Simulation summary

| crystal | case | functional | result |
|---|---|---|---|
| [Ru(C10H8N2)(H2O)4]3+ cation in aqueous media | octahedral, doublet, ligand bound by 2 ring N; ligand, in any protonation state: 2,2′-bipyridine | B3LYP-D4/C-PCM with 12 explicit outer waters | average Ru–N bond distance to the ligand ring 2.031 Å; mean Ru–O(water) bond distance 2.074 Å; no. of H-bonds donated to outer H₂O 8; number of H-bonds accepted from outer-shell waters 1 |
| aqueous [Ru(C2H4N4)(OH)(H2O)4]²⁺ | octahedral, doublet, ligand bound by 1 ring N, protonated at ring N; ligand, in any protonation state: 3-amino-1,2,4-triazole | B3LYP-D4/C-PCM with 12 explicit outer waters | average Ru–N bond distance to the ligand ring 2.023 Å; mean Ru–OH bond distance 1.955 Å; mean Ru–O(water) bond distance 2.105 Å; no. of H-bonds donated to outer H₂O 8; number of H-bonds accepted from outer-shell waters 2 |